compound & symmetry & case & functional & remark & result & measured \\
\hline
bare Ru(0001) surface & - & Hf(NO3)4 adsorbed on a full inhibitor layer of bis(dimethylamino)dimethylsilane (bound by SiMe2(NMe2)2 → SiC6H17N2* + ½ H2; 1.9 per nm²), A = 1.57 nm² per cell & r2SCAN+rVV10 & the inhibitors move aside, over an unknown barrier & minimum O(molecule)–Ru(surface) distance 2.16 Å; minimum N(molecule)–Ru(surface) distance 2.20 Å; precursor Hf height above the top non-hydrogen atom of the undisturbed layer -0.8 Å; net molecular charge in the adsorbed state (Bader partitioning) -1.44 e & - \\
monoclinic Ga$_2$O$_3$ & - & V$_{\mathrm{Ga}}$ defect, charge +2, spin 3/2, on the Ga site with 4 O at a mean 1.84 Å, about C1 symmetry, nucleus: Ga with 6 O at 1.90 to 2.11 Å, 1.98 Å from the atom with the most spin & PBEsol on HSE06 geometries & a lower, rearranged state exists; the state is in doubt; the ground state is unsure & nuclear quadrupole coupling constant (NQCC) of gallium-69 15.4 MHz; atomic spin population (Voronoi partitioning) -0.007 electrons & - \\
underdense amorphous InGaZnO$_4$ of density 4.75 g/cm³ & - & Ga atom (bonded to 4 O; 3.48 Å from the defect) at interstitial H (charge -1; as a hydroxyl; nearest metals Ga at 2.3 Å, In at 2.6 Å, Zn at 3.0 Å, Ga at 3.1 Å and In at 3.1 Å) & HSE06 on r2SCAN geometries & such values missed their lab check; a learned potential made the glass; metals trap two of the electrons, and in HSE06 such forms are almost never as stable as charge +1 & NQCC C_Q for Ga-71 -4.2 MHz & - \\
alpha-quartz SiO2 & P3221 & S on O's site & r2SCAN with HSE06 band edges & the host's gap may be too narrow; the carriers probably lie mostly on the host's atoms & (+1/0) thermodynamic transition level above the valence band edge 1.68 eV; (+1/0) thermodynamic transition level below the conduction band edge 6.12 eV & - \\
bare Rh(111) surface & - & etch step HF(g) → F (on 3 Rh) + H (on 3 Rh) (HF breaking its H-F bond), surface area of 0.99 nm² per cell & r2SCAN+rVV10 & r2SCAN+rVV10's magnetism here may be an artefact & interatomic F-H distance in the activated complex (bond cleaved by the reaction) 1.40 Å; lower bound on the imaginary frequency of the transition state 657 cm-1 & - \\
bare Cu(111) surface & - & reaction HexSH → C6H13S* + H* (by S-H scission; HexSH = hexanethiol), 0.88 nm² supercell, gas pressure 10 Pa & transition-state theory on rev-vdW-DF2//r2SCAN+rVV10 & this method missed its lab check on sticking probabilities; assumes that the H is carried off; crowded by its periodic images & log10(net TOF / s⁻¹) at 150 °C, without competing reactions 4.4; log10(net TOF / s⁻¹) at 250 °C, without competing reactions 4.3; log10(net TOF / s⁻¹) at 350 °C, without competing reactions 4.2; log10(net TOF / s⁻¹) at 450 °C, without competing reactions 3.9 & - \\
the reaction MoBr2* + H* → MoBr* + HBr* on Mo(111) & - & - & harmonic transition-state theory on r2SCAN+rVV10//rev-vdW-DF2 & the same calculation in rev-vdW-DF2 missed its lab check on barriers; probably too high; no saddle, and the path may rise further & log10 of the forward reaction rate per site in s⁻¹ at unit coverages and 200 °C -13.9; log10 of the forward reaction rate per site in s⁻¹ at unit coverages and 300 °C -9.0; log10 of the forward reaction rate per site in s⁻¹ at unit coverages and 400 °C -5.5; log10 of the reverse rate coefficient in s⁻¹ per surface site at 300 °C, for unit coverages of the reacting species 13.1 & - \\
CuAl & C2/m & V$_{\mathrm{Cu}}$ defect, Cu site, Wyckoff position 4i, nearest neighbor Al at 2.38 Å, β = 125° & PBEsol + dilute-defect thermodynamics & not checked against measurements & effective energy of formation of the defect at low temperature, stoichiometric crystal 0.55 eV & - \\
zinc-blende Ge$_{0.5}$Si$_{0.5}$ & F-43m & Sr$_{\mathrm{Si}}$ defect & HSE06 & - & most positive stable charge state 1 e & - \\
a-Si$_3$N$_4$ with an areal density of 4.3 per nm² for NH$_2$ and 4.3 per nm² for NH & - & reaction N-H* + Hf(NO3)4 → N-Hf(NO3)3* + HNO3, 1.16 nm² supercell, gas pressure 10 Pa & transition-state theory on r2SCAN+rVV10 & this method missed its lab check on sticking probabilities; crowded by its periodic images; its edge-sharing tetrahedra may be unusually reactive; one patch of a glass that a learned potential made; the slab has a lower form & k$_B$ T² d ln k/dT for the reaction from the adsorbed state at 250 °C 1.05 eV; lg(A/s⁻¹) for the forward reaction of the adsorbed reactant, T = 250 °C 12.2; log10 of the forward rate constant from the adsorbed state (s⁻¹) at 250 °C 2.1; base-10 logarithm of the reverse rate coefficient in s⁻¹ at 250 °C 11.8; log10 of the reaction probability at 250 °C -0.7 & - \\
InP & - & Mg$_{\mathrm{In}}$ defect & r2SCAN+rVV10 with HSE06 band edges + a hydrogenic model with r2SCAN's band mass & this method missed its lab check & (0/−1) thermodynamic transition level above the valence band edge 0.04 eV; (0/−1) thermodynamic transition level below the conduction band edge 1.37 eV & InP (F-43m): defect level above the valence band = 41 meV (for Mg, acceptor), defect level above the valence band = 41 meV (for Mg, shallow acceptor) \\
amorphous In-Ga-Zn oxide (In:Ga:Zn = 2:1:1) & - & O atom (bonded to 2 In and 1 Zn at 1.93 to 2.21 Å), defect-free, quenched sample 3 & HSE06 on r2SCAN geometries & such values missed their lab check; a learned potential made the glass & ¹⁷O NMR quadrupolar coupling parameter C_Q 2.06 MHz & - \\
the third transition state in the aqueous cleavage of the Si-O bond of SiF3-OSi(OH)3 (a cluster model of SiO2) by water (helped by NH4⁺) & - & 3 further explicit waters, etchant at 1 mol/L, associative path; at this point: H transfer & B3LYP-D4/C-PCM & - & length of the Si–O bond to the leaving group 1.833 Å; magnitude of the imaginary vibrational frequency 331 cm-1 & - \\
Ir(111) + 1.0 F nm⁻² (terrace) & - & etch step *IrF4 + *F → IrF5(g) (the Ir is an adatom, and takes F from the terrace), surface area of 1.02 nm² per cell & r2SCAN+rVV10 & not checked against measurements; a higher saddle may lie on the way; other bonds change too; the open-shell product is less sure & max_(i<j) (E$_j$ − E$_i$) along the reaction path, including desorption 4.20 eV & - \\
H-passivated 4H-SiC(0001) with single-bilayer steps & - & band of the bend of CH bonded to three Si (2 modes per cell) at the reacting site before the step H* + H* → H2(g) (at an atom of a step's edge and the lower terrace's nearest (C-H and Si-H); with very narrow terraces), in-plane cell area of 2.6 nm² & r2SCAN+rVV10 & - & lowest harmonic normal-mode frequency within the band 965 cm-1; ω$_{harm}$ (highest mode of the band) 979 cm-1; harmonic vibrational wavenumber for light polarised along the surface normal 979 cm-1; harmonic vibrational frequency (E ∥ surface) 967 cm-1 & - \\
a-GaZnO (Ga:Zn = 1:1) & - & O atom (bonded to 2 Ga and 1 Zn; to 2 Ga and 2 Zn without the defect; 2.59 Å from the defect) at an O vacancy holding two H (charge 0; as two H on metals; the missing O was bonded to 2 Ga and 1 Zn; nearest metals Ga at 1.8 Å, Zn at 1.9 Å, Ga at 2.2 Å, Zn at 3.2 Å and Ga at 3.2 Å) & r2SCAN & such values missed their lab check; a learned potential made the glass & ¹⁷O NMR quadrupolar coupling parameter C_Q 4.57 MHz; EFG tensor asymmetry 0.54 & - \\